Ti₃SiC₂ (titanium silicon carbide) (P6₃/mmc), V_Ti–H complex, minimum-energy V_Ti site, H neighbors: 3 Ti, one Si relocated to give Si_Ti + V_Si by r2SCAN (remark: not checked against measurements; the lone vacancy reconstructs, with one Si atom moved from its own site to a site of Ti) -> binding energy of interstitial H to the vacancy (positive if they attract, without zero-point energy) 1.33 eV, binding energy of interstitial H to the vacancy (positive if they attract, with zero-point energy) 1.25 eV